{"formula": "SbAsOS2", "sg": "#14", "xc": "r2SCAN", "volume [Å³ per atom]": 21.2}
{"formula": "MgAu2SnS4", "sg": "I-42m", "xc": "r2SCAN+rVV10", "calculated band gap [eV]": 0.00}
{"formula": "MgCuGaAl4", "sg": "#123", "xc": "the learned potential PET-MAD, at its own relaxed structure and not DFT's", "volume, as a learned potential alone relaxes it [Å³ per atom]": 16.70, "formation energy, as a learned potential alone relaxes it [eV per atom]": -0.013, "energy above rivals, as a learned potential alone relaxes it [meV per atom]": 126}
{"formula": "CaBeBr4", "sg": "Cmcm", "xc": "HSE06", "calculated least direct gap [eV]": 5.16}